DFT results

## Hg(NO₃)₂ in P2₁/c
r2SCAN+rVV10 results
formation energy per atom: -0.35 eV atom⁻¹